At the r²SCAN+rVV10 level, Sn4Te3Se [P2/c] shows a bulk modulus of 41 GPa.
According to r²SCAN, Mn2Ir4GaGe [R-3m] has a bulk modulus of 243 GPa.
At the r²SCAN+U level, NaCuO2 [Cmcm] shows a bulk modulus of 56 GPa.
At the r²SCAN level, Mn2Be3B2 [Cmmm] shows a bulk modulus of 144 GPa.
According to r²SCAN, Mn2Ir [Cmcm] has a bulk modulus of 157 GPa.
According to r²SCAN, Na6CeO5 [Cmcm] has a bulk modulus of 62 GPa.
According to r²SCAN+rVV10, CsLu2Cu3Se5 [Cmcm] has a bulk modulus of 57 GPa.
According to r²SCAN+U, Cu2FeO2(BO3) [P21/c] has a bulk modulus of 147 GPa.
At the r²SCAN level, MgCoGa [Cmcm] shows a bulk modulus of 103 GPa.
According to r²SCAN, Ca2SBr2 [P-3m1] has a bulk modulus of 16 GPa.
According to r²SCAN, 6H-Ba4Ta2O9 [P63/m] has a bulk modulus of 83 GPa.
According to r²SCAN, MoO3 [R3m] has a bulk modulus of 115 GPa.
At the r²SCAN level, BeB2C2 [Pmmn] shows a bulk modulus of 202 GPa.
At the r²SCAN level, Ta4BeB3 [Amm2] shows a bulk modulus of 275 GPa.
According to r²SCAN, Na4SnO4 [P-1] has a bulk modulus of 54 GPa.
According to r²SCAN, CaY3Rh8 [R3m] has a bulk modulus of 159 GPa.